Calculated properties

| crystal | symmetry | case | functional | remark | net spin moment of the cell [μB] | largest spin moment on one atom [μB] |
|---|---|---|---|---|---|---|
| RhClI2 | - | Te atom occupying an I lattice site in a sheet, sublattice concentration 1/16 | PBEsol | - | 1 | 0.326 |
| rhombohedral Sr2KRbI6 | No. 146 | Se atom occupying an I lattice site (site 1 of 2), sublattice concentration 1/18 | mBJ | - | 1 | 0.595 |
| Ta2NbVN4 | P-6m2 | Mn substituting for V, 1 in 4 | WC | doubtful: the moment doesn't fit the electron count, so bands are partly filled on this k-mesh | 1.875 | 2.962 |
| double perovskite ReCoBa2O6 | - | Nb atom occupying a Re lattice site, sublattice concentration 1/4 | PBEsol | not the ground state | 10 | 2.471 |
| CdIn2GeN4 | I-42m | neutral Cd vacancy, 32-atom cell | r2SCAN | - | 2 | 0.374 |
| double perovskite TaAlSr2O6 | - | Cd atom occupying a Ta lattice site, sublattice concentration 1/4 | PBEsol | doubtful: the moment doesn't fit the electron count, so bands are partly filled on this k-mesh | 1.757 | 0.223 |
| wurtzite-derived BeSiN2 | - | Re atom occupying a Si lattice site, sublattice concentration 1/8 | LDA | - | 1 | 0.694 |
| Al2Mg3Si3O12 garnet | - | neutral Al-on-Si antisite, supercell size: 80 atoms | optB86b-vdW | - | 0.999 | 0.087 |
| triclinic CrCaP2O7 | No. 2 | neutral missing O atom (site 1 of 7), supercell size: 44 atoms | r2SCAN | not the ground state | 16 | 3.304 |
| 2H-AlCuO2 | - | Pd atom occupying a Cu lattice site, sublattice concentration 1/8 | PBEsol | doubtful: the moment doesn't fit the electron count, so bands are partly filled on this k-mesh | 0.875 | 0.263 |
| cubic PtSrBa | No. 216 | Au atom occupying a Pt lattice site, sublattice concentration 1/8 | mBEEF | doubtful | 0.498 | 0.010 |
| monoclinic SnSrO3 | No. 11 | neutral missing Sr atom, supercell size: 30 atoms | r2SCAN | - | 2 | 0.598 |